DFT results

According to r²SCAN, the TiPt₂Zn₂ (001) surface [C2/m] (13.3 Å film) has an average distance from each atom to its closest neighbor of 2.602 Å, a slab thickness d between the centres of the outermost atoms of 12.46 Å and a separation of the closest pair of atoms of 2.548 Å.
At the r²SCAN level, the ScAu₂AgGa₂ (112̄0) surface [P3̄m1] (4.4 Å film) shows an average distance from each atom to its closest neighbor of 2.693 Å, a slab thickness d between the centres of the outermost atoms of 2.715 Å and a separation of the closest pair of atoms of 2.650 Å.
According to HSE06+D3, a sheet of SbAsO3 [P21/c] (1 layer) has an average distance from each atom to its closest neighbor of 1.820 Å, a thickness between the outermost atoms of 4.102 Å, a unit-cell parameter a of 4.582 Å and a b-axis length of 6.872 Å.
At the r²SCAN level, the (010) surface of Au8Ag3Al2 [Cmmm] (22.4 Å film) shows an average distance from each atom to its closest neighbor of 2.631 Å, a slab thickness d between the centres of the outermost atoms of 22.01 Å and a separation of the closest pair of atoms of 2.502 Å.